Calculated properties

| Crystal | Symmetry | Case | Functional | Remark | Result |
|---|---|---|---|---|---|
| bond-breaking step that turns adsorbed AlBrCl into adsorbed AlBr plus chlorine adatom on Al/Sc-terminated Al₃Sc(111) | - | - | harmonic transition-state theory on r2SCAN+rVV10//rev-vdW-DF2 | the same calculation in rev-vdW-DF2 missed its lab check on barriers | log10(k_f/s⁻¹) at 200 °C 10.3; log10(k_f/s⁻¹) at 300 °C 10.7; log10(k_f/s⁻¹) at 400 °C 11.0; lg(k_rev/s⁻¹) at 300 °C, site-normalised, unit coverages 9.6 |
| gas-phase reaction SeHMe → SeMe + H | - | - | PBE0-D3(BJ) | - | bond dissociation enthalpy at 298 K 305.6 kJ mol⁻¹; entropy change of the reaction at 298 K and 1 bar 101 J/(mol K) |
| the hcp Ru(0001) / 14.3 O atoms per nm² / CsCl-type RuAl(110) junction | - | listed from the bottom up, matched at 15:8 surface cells, strained by up to 2%, close-packed rows parallel | r2SCAN | this method missed its lab check; an idealized interface; it has moments that may be an artifact; a lower structure may exist | work of separation along the weakest cleavage plane 2.99 J m-2 |
| the gas-phase dissociative ionization e⁻ + GeH(OMe) → Ge(OMe)⁺ + H + 2 e⁻ | - | - | B2GP-PLYP-D3(BJ)//ωB97X-D3(BJ) | not checked against measurements | thermochemical reaction threshold ΔE(0 K) 9.23 eV |
| spinel Rh₂CuS₄ | - | r²SCAN geometry | LAK + Boltzmann transport with a constant mean free path | the same calculation in r2SCAN missed its lab check; the mean Hall coefficient's sign depends on the scattering that is assumed | low-field Hall coefficient R_0 at T = 295 K -0.190 ×10⁻¹⁰ m³/C |
| third intermediate in the aqueous cleavage of the Si-O bond of SiF3-OB(OH)2 (a cluster model of borosilicate glass) by acid hydrolysis with H3O⁺ | - | 3 further explicit waters, etchant at 1 mol/L, associative path; at this point: adduct | B3LYP-D4/C-PCM | - | Si-O bond distance (bond to the leaving group) 1.875 Å |
| a-InGaZnO (In:Ga:Zn = 2:1:2) | - | O atom (neighbours Zn at 1.90 Å (which has 4 O), In at 2.13 Å (6 O), In at 2.15 Å (5 O); 3.86 Å from the defect) at an O vacancy holding one H (charge -1; as H on metal; the missing O was bonded to 3 In and 1 Ga; nearest metals Ga at 1.6 Å, In at 2.2 Å, In at 2.4 Å, In at 2.5 Å and Ga at 3.4 Å) | HSE06 on r2SCAN geometries | such values missed their lab check; a learned potential made the glass; it may ionize in a larger cell; metals trap two of the electrons, and in HSE06 such forms are almost never as stable as charge +1; includes a lasting rearrangement of the glass | ¹⁷O NMR quadrupolar coupling parameter C_Q 4.83 MHz; quadrupolar asymmetry 0.34 |
| BN | F-43m | Al on B's site, neutral | r2SCAN | - | off-center displacement of Al 0.00 Å |
| gas-phase dissociation SnMe2(NH2)2⁺ → SnMe2(NH2)⁺ + NH2 | - | - | ωB97M-V//ωB97X-D3(BJ) | not checked against measurements | ΔE_diss(0 K) 1.32 eV |
| clean amorphous InGaZnO₄ | - | C atom (in C6H18N3Ti; bonded to 3 H and N; one of 6 alike) of reacted Ti(NMe2)4 (split into C6H18N3Ti (on O and Zn) and C2H6N (on Ga)), 0.86 nm⁻² coverage | r2SCAN on r2SCAN+rVV10 geometries | one small patch, and a learned potential made the glass; other products may be lower | initial-state Bader charge of C (no core hole) 0.25 e; C Bader charge (core-hole state, incl. hole charge) -0.81 e; increase in the adsorbate's Bader electron population with the core hole (an overestimate of the charge transfer) 0.15; full span of initial-state C 1s XPS shifts within the set of like atoms (highest − lowest) 0.60 eV |
| thermal ALD of NiAl on Al/Ni-terminated NiAl(110) from Ni(iPr-dad)2, then Al(CH3CH(CH2)CH3)3 | - | doses: 10 Pa for 2 s then 100 Pa for 10 s, with 5 s purges, iPr-dad: 1,4-diisopropyl-1,4-diazabutadiene | a mean-field microkinetic model on rev-vdW-DF2 (worse than guessing on published processes) | this model missed its lab check; the model has no sink for the precursor's carbon, so any that stays limits growth; the cycles deposit an excess of the co-reactant's metal, with solid AlN favoured; the co-reactant alone keeps depositing its own metal | net growth per cycle of aluminum at a deposition temperature of 300 °C 8.9 atoms/nm²; net growth per cycle of nickel at a deposition temperature of 300 °C 0.00 atoms/nm² |
| amorphous SiO₂ with one OH group per six Si atoms (Si₃₆O₇₅H₆ model) | - | reaction Si-O + H2O → Si-OH + H-O of one molecule with one Si-O bond, for one 1.63 Å Si–O bond chosen for its low-energy transition state, attacked Si coordinated by 4 O, leaving O by 2 Si, Si–O–Si angle 138° | r2SCAN on r2SCAN+rVV10 geometries | not checked against measurements; the glass is a bond-switching model | insertion energy of the intact molecule from the gas phase to a site beside the bond in the empty glass -0.25 eV |
| H-terminated Si(100)-(2×1) (one H per dimer atom) | - | etch step (*Si)SiH3 → *SiH + SiH2(g) (SiH2 leaving; once the site has reacted with 2 H2), 1.18 nm² slab model | r2SCAN+rVV10 | the saddle covers only part of the step | outward dipole moment of the cell at the TS relative to the unreacted surface -0.01 e Å; Hirshfeld (stockholder) charge of the reacting hydrogen atom in the activated complex -0.04 e |
| wurtzite AlN | P63mc | Co on Al's site, neutral, 4 unpaired electrons, 1e20 defects/cm³, averaged over directions | r2SCAN + T-matrix and Boltzmann transport | this method missed its lab check; leaves out scattering by the defect's spin or reorientation | lattice thermal conductivity κ_L at 200 K 272 W/m-K; lattice thermal conductivity κ_L at 400 K 132 W/m-K; lattice thermal conductivity κ_L at 600 K 90.2 W/m-K |
| HfN/o-Hf₀.₅Zr₀.₅O₂/HfN stack in short circuit ((001)-oriented Pca2_1 film, Hf-terminated (111) electrodes) | - | 8 cation monolayers, chemically ordered, rocksalt HfN epitaxially strained to the ferroelectric, atomically sharp interfaces, monodomain, P referenced to the Fm-3m fluorite phase | r2SCAN+rVV10 | not checked against measurements; the electrode is strained by up to 5.3%; the film became distorted at an interface | out-of-plane polarization P_z of the film's central structure, evaluated at zero field with cubic fluorite as the reference 49.6 μC/cm2; displacement field D in the middle of the film 48.7 μC/cm2; out-of-plane lattice strain in the center of the film relative to bulk under the same in-plane strain 0.2 % |
| substitutional C on the S site in a freestanding pentagonal PdS₂ monolayer | - | - | rev-vdW-DF2 | such values missed their lab check | ε(0/-1) − E_v 1.65 eV; E_c − ε(0/-1) -0.35 eV; vacuum-referenced (0/-1) charge transition level -4.13 eV |